DFT results

RPBE//r2SCAN+rVV10 predicts that the reaction F* + H* → HF(g) (recombinative desorption) at an adatom and the nearest rest atom (Si-F and Ge-H) on otherwise clean adatom-reconstructed Si(111)-2×2 surface (surface supercell of 1.54 nm²) (remark: not checked against measurements) has an energy of reaction to the separated products of 1.98 eV, a reaction energy to the adsorbed products, before desorption of 1.83 eV and a desorption energy of the gaseous product of 0.14 eV.